Calculated properties

r2SCAN with HSE06 band edges gives a tin antisite on the zinc site in silver zinc tin sulfide (No. 82) (at the defect's most favorable μ limit) (remark: further charges may be stable) a defect formation enthalpy with the Fermi energy at midgap of 0.76 eV.